DFT results

HSE06 on r2SCAN geometries run on BP (space group F-43m) doped with 6.7×10²⁰ cm⁻³ Ge occupying 1.56% of the B sublattice, regularly spaced neutral dopants, constrained to the pristine r2SCAN cell, no SO coupling (remark: this method missed its lab check) finished: EF − EV = 2.072 eV, electron optical effective mass = 0.367 m0, unscreened plasma frequency = 1.59 eV
TASK on r2SCAN geometries run on substitutionally Cl-doped w-CdSe (P6₃mc), Cl_Se at 2.78% site fraction of the Se sublattice, 4.9×10²⁰ cm⁻³, neutral dopants in a periodic supercell, lattice constants fixed at the undoped r2SCAN+rVV10 values, without SOC (remark: the same calculation in HSE06 missed its lab check) finished: EF − EV = 2.970 eV, upward shift of the absorption onset energy = 1.033 eV, electron optical effective mass = 0.346 m0, unscreened plasma frequency = 1.40 eV
HSE06 on r2SCAN geometries run on In-site-doped In2O3 (Ia-3) with [P]/([P] + [In]) = 3.12% (9.5×10²⁰ cm⁻³), r2SCAN cell dimensions of the dopant-free crystal, periodic neutral dopants on 6-coordinate sites with O ligands, local point group 2, spin-orbit effects excluded (remark: this method missed its lab check) finished: EF − EV = 4.076 eV, upward shift of the absorption onset energy = 1.516 eV, electron optical effective mass = 0.434 m0, unscreened plasma frequency = 2.46 eV
LAK on r2SCAN geometries run on MgZnO2 in space group Pmc2₁ doped to 1.3×10²¹ cm⁻³ with Ga on the Mg sublattice (6.25% of sites), non-SOC calculation, ordered alloy host at its undoped r2SCAN lattice constants, periodic neutral impurity array (remark: the same calculation in HSE06 missed its lab check) finished: EF − EV = 3.803 eV, upward shift of the absorption onset energy = 0.961 eV, electron optical effective mass = 0.509 m0, unscreened plasma frequency = 1.89 eV
HSE06 on r2SCAN geometries run on substitutionally Ga-doped w-CdSe (P6₃mc), Ga_Cd at 2.78% site fraction of the Cd sublattice, 4.9×10²⁰ cm⁻³, neutral dopants in a periodic supercell, lattice constants fixed at the undoped r2SCAN+rVV10 values, without SOC (remark: this method missed its lab check) finished: EF − EV = 2.525 eV, upward shift of the absorption onset energy = 1.121 eV, electron optical effective mass = 0.322 m0, unscreened plasma frequency = 1.45 eV
r2SCAN meta-GGA run on InP (F-43m) with Hf on 3.12% of the In sites (6.1×10²⁰ cm⁻³), periodic array of neutral dopants, at the undoped r2SCAN+rVV10 lattice, no spin-orbit coupling (remark: the same calculation in HSE06 missed its lab check; dopant states pin the Fermi level, so the carrier count is an estimate) finished: EF − EV = 1.700 eV, upward shift of the absorption onset energy = 0.660 eV